{"formula": "cluster of 2 Ti atoms on the 2×1-reconstructed Si(100) surface with one H adsorbed on each dimer atom", "case": "lowest-energy structure found, surface reactions included", "xc": "rev-vdW-DF2", "remark": "the same calculation in r2SCAN+rVV10 missed its lab check; it reacts with the surface, and a lower structure may well be missing", "energy per atom above the bulk-metal reference [eV]": 1.31, "E_bind per atom, free-atom reference (positive = stable) [eV]": 4.07}